Simulation summary

| formula | case | functional | remark | result |
|---|---|---|---|---|
| neutral aqueous hydrolysis of Si(OSiH3)F2–OSiH3 (a cluster mimicking SiO2) at the Si–O bond | 1 further explicit water, in pure water, an alternative to the lowest path found, associative path | DLPNO-CCSD(T)/CBS//B3LYP-D4 plus ωB97M-V/SMD solvation | this method missed its lab check | Gibbs energy barrier at 25 °C (largest rise from the reactants or any minimum reached first) 89.1 kJ/mol |
| aqueous cleavage of the Ge-H bond of Ge(GeH3)3-H (a cluster model of germanium) by acid hydrolysis with H3O⁺ | 3 more waters included explicitly, 1 mol dm⁻³ etchant, proceeds directly with no adduct | r2SCAN-D4/SMD//B3LYP-D4 | this method missed its lab check; ωB97M-V's barriers for Ge and SiGe are far above those from measured etch rates | Gibbs energy barrier at 25 °C (largest rise from the reactants or any minimum reached first) 134.6 kJ/mol; log10 of the Eyring rate per bond in s⁻¹ (25 °C, 1 mol/L of etchant) -10.8 |
| the aqueous cleavage of the Ge-O bond of Ge(OH)3-OH by H2O2 (keeping its O-O bond) | 3 further explicit waters, etchant at 1 mol/L, associative path | ωB97M-V/C-PCM//B3LYP-D4 | this method missed its lab check | Gibbs energy barrier at 25 °C (largest rise from the reactants or any minimum reached first) 51.8 kJ/mol; log10 of the Eyring rate per bond in s⁻¹ (25 °C, 1 mol/L of etchant) 3.7 |
| GeF3-NH2 + HF2⁻ reaction in water (Ge–N cleavage, cluster model of an oxidized Ge nitride surface) | 3 added explicit waters, c(etchant) = 1 mol/L, along the associative path | r2SCAN-D4/SMD//B3LYP-D4 | this method missed its lab check; another path, with a much lower barrier, may be taken instead | Gibbs energy barrier at 25 °C (largest rise from the reactants or any minimum reached first) 69.9 kJ/mol; log10 of the Eyring rate per bond in s⁻¹ (25 °C, 1 mol/L of etchant) 0.5 |
| the aqueous cleavage of the Si-O bond of Si(GeH3)3-OH (a cluster model of SiGe) by F⁻ | 3 further explicit waters, etchant at 1 mol/L, associative path | ωB97M-V/C-PCM//B3LYP-D4 | this method missed its lab check | Gibbs energy barrier at 25 °C (largest rise from the reactants or any minimum reached first) 81.1 kJ/mol; log10 of the Eyring rate per bond in s⁻¹ (25 °C, 1 mol/L of etchant) -1.4 |
| aqueous cleavage of the In-O bond of In(OH)2(H2O)-OZn(OH)(H2O)2 (a cluster model of an oxide of In, Ga, Zn or Sn, such as IGZO or ITO) by F⁻ | with 3 extra explicit water molecules and 1 M etchant, route where the new group first attaches to the metal | LC-ωPBE-D3(BJ)/SMD//B3LYP-D4 | this method missed its lab check; the metal has fewer neighbors than in many solids, so may react far more easily than its film; the metal may hold too few waters; ωB97M-V's barriers on metals are below measured ones; forms with a further bridge, which can be much lower, were left out | Gibbs energy barrier at 25 °C (largest rise from the reactants or any minimum reached first) 33.3 kJ/mol; log10 of the Eyring rate per bond in s⁻¹ (25 °C, 1 mol/L of etchant) 7.0 |
| the aqueous cleavage of the Si-O bond of Si(CH3)2-O in the ring Si(CH3)2O(SiH2O) (a cluster model of a low-k organosilicate) by HF with H3O⁺ | 3 further explicit waters, etchant at 1 mol/L, its parts already together, associative path | PBE0-D3(BJ)/SMD//B3LYP-D4 | this method missed its lab check | Gibbs energy barrier at 25 °C (largest rise from the reactants or any minimum reached first) 42.0 kJ/mol; log10 of the Eyring rate per bond in s⁻¹ (25 °C, 1 mol/L of preassociated etchant) 5.4 |
| aqueous-phase scission of the germanium–oxygen bond in Ge(SiH3)3-OH (a molecular model for SiGe) by the HF2⁻ ion | 3 added explicit waters, c(etchant) = 1 mol/L, along the associative path | ωB97M-V/SMD//B3LYP-D4 | this method missed its lab check | Gibbs energy barrier at 25 °C (largest rise from the reactants or any minimum reached first) 46.2 kJ/mol; log10 of the Eyring rate per bond in s⁻¹ (25 °C, 1 mol/L of etchant) 4.7; log10 of the second-order Eyring rate constant per bond in L mol⁻¹ s⁻¹ (25 °C, dilute limit) 4.7 |
| Sn–O bond cleavage in Sn(OH)F2-OSn(OH)3 (a cluster model of SnO2) by F⁻ in aqueous solution | with 3 extra explicit water molecules and 1 M etchant, route where the new group first attaches to the metal | r2SCAN-D4/SMD//B3LYP-D4 | this method missed its lab check; the metal has fewer neighbors than in many solids, so may react far more easily than its film; the metal may hold too few waters; ωB97M-V's barriers on metals are below measured ones; forms with a further bridge, which can be much lower, were left out | Gibbs energy barrier at 25 °C (largest rise from the reactants or any minimum reached first) 71.0 kJ/mol; log10 of the Eyring rate per bond in s⁻¹ (25 °C, 1 mol/L of etchant) 0.3 |
| Si–N bond cleavage in Si(NH2)(OH)2-N(SiH3)2 (a silicon nitride cluster model) by HF2⁻ with NH4⁺ in aqueous solution | 3 additional explicit water molecules, 1 M preassociated etchant, associative pathway | PBE0-D3(BJ)/SMD//B3LYP-D4 | this method missed its lab check; probably overstates the barrier, as another protonated group would leave first; ωB97M-V's Si-N barriers are far below those from measured etch rates | Gibbs energy barrier at 25 °C (largest rise from the reactants or any minimum reached first) 41.1 kJ/mol; log10 of the Eyring rate per bond in s⁻¹ (25 °C, 1 mol/L of preassociated etchant) 5.6 |
| aqueous Y(OH)F(H2O)-OY(OH)2(H2O) + H3PO4 reaction (Y–O cleavage, Y2O3 cluster model) | with 3 extra explicit water molecules and 1 M etchant, route where the new group first attaches to the metal | LC-ωPBE-D3(BJ)/SMD//B3LYP-D4 | this method missed its lab check; the vibrations don't confirm a saddle; the metal has fewer neighbors than in many solids, so may react far more easily than its film; the metal may hold too few waters; ωB97M-V's barriers on metals are below measured ones; forms with a further bridge, which can be much lower, were left out | Gibbs energy barrier at 25 °C (largest rise from the reactants or any minimum reached first) 38.9 kJ/mol; log10 of the Eyring rate per bond in s⁻¹ (25 °C, 1 mol/L of etchant) 6.0 |
| cleavage of the SiH-Si back bond (the Si-Si bond) by aqueous HF2⁻ and NH4⁺ at a corner of a ten-atom Si cluster capped with H, representing a Si(111) face | alternative to the most favorable pathway found, direct with no intermediate adduct, 3 additional explicit H₂O, 1 M preformed etchant complex | PBE0-D3(BJ)/SMD//B3LYP-D4 | this method missed its lab check | Gibbs energy barrier at 25 °C (largest rise from the reactants or any minimum reached first) 128.1 kJ/mol |
| the aqueous cleavage of the Si-C bond of Si(OH)3-CH2F (a cluster model of a low-k film, as made or after a plasma) by HF | 3 further explicit waters, etchant at 1 mol/L, associative path | DLPNO-CCSD(T)/CBS//B3LYP-D4 plus ωB97M-V/SMD solvation | this method missed its lab check | Gibbs energy barrier at 25 °C (largest rise from the reactants or any minimum reached first) 156.0 kJ/mol; log10 of the Eyring rate per bond in s⁻¹ (25 °C, 1 mol/L of etchant) -14.5 |
| HF-assisted peracetic acid oxidation of the Si–H bond in Si(SiH3)2(OH)-H in water (Si cluster model) | single-step oxidation, alternative to the lowest path found, 3 added explicit waters, 1 M preassembled etchant | LC-ωPBE-D3(BJ)/SMD//B3LYP-D4 | this method missed its lab check | Gibbs energy barrier at 25 °C (largest rise from the reactants or any minimum reached first) 151.1 kJ/mol |
| acidic Mo–N hydrolysis of MoO2(OH)-NHMoO2OH (oxidized Mo nitride surface cluster) with H3O⁺(aq) | hydrolysis in 1 M etchant with 3 extra explicit solvent waters | r2SCAN-D4/SMD//B3LYP-D4 | this method missed its lab check; the metal has fewer neighbors than in many solids, so may react far more easily than its film; the metal may hold too few waters; ωB97M-V's barriers on metals are below measured ones; forms with a further bridge, which can be much lower, were left out | Gibbs energy barrier at 25 °C (largest rise from the reactants or any minimum reached first) 30.4 kJ/mol; log10 of the Eyring rate per bond in s⁻¹ (25 °C, 1 mol/L of etchant) 7.5 |
| the aqueous cleavage of the Si-N bond of Si(OH)3-NHSiH3 (a cluster model of silicon nitride) by acid hydrolysis with H3O⁺ | 2 further explicit waters, etchant at 1 mol/L, associative path | PBE0-D3(BJ)/SMD//B3LYP-D4 | this method missed its lab check; ωB97M-V's Si-N barriers are far below those from measured etch rates | Gibbs energy barrier at 25 °C (largest rise from the reactants or any minimum reached first) 35.9 kJ/mol; log10 of the Eyring rate per bond in s⁻¹ (25 °C, 1 mol/L of etchant) 6.5 |